Calculated properties

| Crystal | Symmetry | Functional | θD^el [K] |
|---|---|---|---|
| AsLa2S | #123 | DFT (PBEsol) | 302.3 |
| Au2CdS4Si | #31 | DFT (PBEsol) | 173.3 |
| AgAu6Pd | #65 | DFT (PBEsol) | 183.3 |
| InSnSb | P3m1 | r2SCAN meta-GGA | 201.8 |